DFT results

According to PBE0-D3(BJ) on r2SCAN+rVV10 geometries, one Ar atom in densified vitreous SiO₂ (remark: not checked against measurements; the glass is a bond-switching model) has a median permeation barrier over 5 cells (highest point on the lowest-barrier path through the glass, relative to the free gas) of 2.29 eV and a median E_a for diffusion (highest transition state on the easiest route through the glass vs. the most stable site, n = 5 cells) of 2.16 eV.